First-principles data

Formula; Symmetry; Case; Functional; Energy relative to the unstrained cell [meV/atom]; Shear stress [GPa]
Co1 Ni3 Si4; No. 6; +1.5% shear deformation between [100] and [010]; MACE-MPA-0 (machine-learned potential); 1.089; 1.944